compound, symmetry, case, theory, remark, result
Ni2AgCuIn8, P422, "Au substituting for Ni (site 2 of 2), 1 in 4", OFR2, doubtful: it includes the strain energy of another functional's geometry, substitution energy -0.08 eV
TiRh2Ni, P4/mmm, "neutral Ni-on-Rh antisite, 32-atom cell", LDA, -, density of states within about 0.4 eV of the Fermi level 0.924 states/eV per atom
AlAgTe2, "I-42d, no. 122", -, BEEF-vdW, -, elastic constant C44 20.76 GPa; Poisson's ratio (Hill average) 0.328; longitudinal speed of sound in a polycrystal 3.432 km/s; transverse speed of sound in a polycrystal 1.736 km/s; elastic Debye temperature 182.2 K
Ge5Si4C, "R3m, no. 160", "(11-20)-oriented surface, film thickness 3.8 Å", HISS, -, theoretical smallest direct gap 0.454 eV
Li2SnS3, C2/c, "neutral Sn vacancy (site 2 of 2), 24-atom cell, from the pure elements", PBEsol, doubtful, defect formation energy 6.19 eV
Rb2CdPb, Cmcm, "In substituting for Pb, 1 in 8", LDA, -, theoretical gap between filled and empty levels 0.000 eV
Zn2Cd6S2AsSe5, "P3m1, no. 156", well-separated dopants, GAM, "doubtful: the moment doesn't fit the electron count, so bands are partly filled on this k-mesh", net spin moment of the cell 1.557 μB; largest spin moment on one atom 0.206 μB
Cd3S2Se, "Cc, no. 9", "(010)-oriented surface, film thickness 10.9 Å", r2SCAN, -, surface energy 0.38 J/m²